Simulation summary

According to transition-state theory on r2SCAN+rVV10, the reaction TiCl4 → TiCl3* + Cl* (dissociative adsorption) on clean monoclinic ZrO₂(-111) (slab area 1.33 nm² per cell) (remark: this method missed its lab check on barriers) has a log10(k/s⁻¹) from the adsorbed state at 100 °C of 7.7, a log10(k/s⁻¹) from the adsorbed state at 200 °C of 8.7, a log10(k/s⁻¹) from the adsorbed state at 300 °C of 9.3 and a log10(k/s⁻¹) from the adsorbed state at 400 °C of 9.8.
At the binary-encounter-Bethe (BEB) theory on Hartree-Fock orbitals with an ωB97M-V threshold level, gaseous Zn(NCO)2 (name: bis(isocyanato)zinc) (remark: this method missed its lab check) shows a maximum total electron-impact ionization cross section of 10.5 Å².
At the BEEF-vdW on rev-vdW-DF2 geometries level, an ordered monolayer of the thiol C11H25NS (R-SH → RS* + ½ H2, R = 11-aminoundecyl) on unfunctionalized TiN(100) (3.2 molecules per square nanometre, with 2 in the computational cell) (remark: not checked against measurements) shows a monolayer formation energy per molecule from the uncoated substrate and the vapor (negative values favorable) of -1.64 eV and a work function of the unfunctionalized surface of 3.14 eV.
At the CCSD(T)//ωB97X-D3(BJ) level, the gas-phase dissociative electron attachment e⁻ + WO2(OMe)2 → WO(OMe)2 + O⁻ (remark: not checked against measurements) shows an Eth (thermochemical, 0 K) of 5.50 eV.
According to ωB97X-D3(BJ), the homogeneous gas-phase protolytic reaction between HfH₃I and H₂ producing HfH₄ and HI has a new Hf–H bond length in the first product of 1.85 Å, a Mayer bond order of the new Hf-H bond in the first product of 0.96, a Hirshfeld atomic charge of hafnium in product 1 of 0.76 e, a r_H–I (new bond in product 2) of 1.61 Å and a BO_Mayer(H–I) of the new bond in product 2 of 0.99.
According to r²SCAN, H trapped at a vacancy of C in Ti3SiC2 (P63/mmc) (H next to 6 Ti) has a lowest of the three local vibrational mode energies of H (host atoms fixed) of 88 meV, a H LVM energy (middle of 3 modes, fixed host) of 111 meV and a ħω_max of the three H modes (fixed host) of 111 meV.
At the r²SCAN level, Br hopping between interstitial positions in rhodium monosilicide (Pnma) (in its equilibrium configuration Br kicks out a host Si atom and occupies its site) (remark: not checked against measurements; the lowest interstitial has a host atom off its site, which may take a high barrier to reach; the small cell strains the interstitial, raising its energy; the small cell strains the saddle, raising its energy; a lower path may have been missed) shows a migration barrier for 3D diffusion without ZPE correction of 2.38 eV and a zero-point-corrected energy barrier to three-dimensional migration of 2.38 eV.
At the ωB97M-V/C-PCM//B3LYP-D4 level, the aqueous cleavage of the Si-Si bond of SiH(OH)2-SiH3 (a cluster model of silicon) by HF with H3O⁺ (3 further explicit waters, etchant at 1 mol/L, its parts already together, associative path) (remark: this method missed its lab check) shows a ΔG of the reactant complex vs. separated reactants (25 °C) of 15.5 kJ/mol, a Gibbs free energy of the first transition state (Si-F bond formation and 2 H transfers) relative to the separated reactants at 25 °C of 83.7 kJ/mol, a free energy of intermediate 1 (adduct) at 25 °C with respect to the separated reactants of 56.3 kJ/mol, a Gibbs free energy of TS2 (Si–Si bond cleavage) relative to the separated reactants at 25 °C of 124.1 kJ/mol, a Gibbs free energy of the second intermediate (bond cleaved, new group on the central atom) relative to the separated reactants at 25 °C of 97.9 kJ/mol and a free energy of the product complex with respect to the isolated reactants at 25 °C of -115.7 kJ/mol.
According to r²SCAN, Cl on C's site next to Mg on Si's site in 4H-SiC (P63mc) (4H polytype, charge -1, on the C site with 4 Si at 1.88 to 1.90 Å and the Si site with 4 C at 1.88 to 1.89 Å) (remark: such values missed their lab check) has a carbon 1s initial-state core-level shift (CLS) in binding energy with respect to the pristine crystal, for the one atom with the lower value among 2 inequivalent types 2.5 Å from the center of the defect of -1.48 eV, a carbon 1s initial-state chemical shift in binding energy, referenced to the perfect lattice and averaged over the 2 atoms in the higher-valued of 2 distinct sets lying 2.5 Å from the centre of the defect of -1.40 eV, a carbon 1s initial-state core-level shift (CLS) in binding energy with respect to the pristine crystal, for the one atom with the lower value among 2 inequivalent types 3.8 Å from the center of the defect of 0.12 eV, an initial-state chemical shift of the carbon 1s binding energy, referenced to the perfect lattice, for the atom with the higher value of 2 distinct kinds lying 3.8 Å from the centre of the defect of 0.21 eV, a carbon 1s initial-state core-level shift (CLS) in binding energy with respect to the pristine crystal, for the one atom with the lower value among 2 inequivalent types 4.0 Å from the center of the defect of -0.26 eV and an initial-state chemical shift of the carbon 1s binding energy, referenced to the perfect lattice, for the atom with the higher value of 2 distinct kinds lying 4.0 Å from the centre of the defect of 0.15 eV.
At the optB88-vdW//rev-vdW-DF2 level, AlI2 adsorbed on Al-terminated D023-ZrAl3(110) (remark: the same calculation in rev-vdW-DF2 missed its lab check; some starts fell apart, so it may be short-lived) shows a formation energy relative to Al(s), HI(g) and H₂(g) of -3.70 eV.
According to HISS, a substitutional Pt atom next to a substitutional Ge atom in diamond cubic elemental silicon (Fd-3m) (total magnetic moment 0 μB for q = 0 and 1 μB for q = -1) (remark: the spin is unsure; the pair isn't bound at some charges; the carrier changes its orbital on the way; such barriers missed their lab check, and real ones can be far lower) has a non-radiative electron-capture barrier by Marcus theory, starting from charge state 0 of 0.06 eV.
According to PBEsol ΔSCF on r2SCAN+rVV10 geometries, an N atom (in C6H18N3Ti; bonded to 2 C and Ti; one of 2 alike) of the adsorbed product of the step Ti(NMe2)4 → Ti(NMe2)3* + NMe2* on adsorbate-free Ni(111) (adsorbed at a surface density of 1.20 × 10¹⁴ per cm²) (remark: not checked against measurements; the product may have lower forms; the hole is probably overscreened in this small cell) has a N 1s binding energy shift with respect to N bound to 2 C and one Ti in gas-phase TDMAT (work function of the adsorbate-free surface added) of 0.29 eV.